Task: estimate the rev-vdW-DF2 result for RuO(CH2CHCHCH2) adsorbed on Ru(10-11).
Answer: net Bader charge on the adsorbate -0.78 e, work function change on adsorption (one adsorbate per 0.93 nm²) -0.74 eV and highest harmonic wavenumber of the adsorbate 3078 cm-1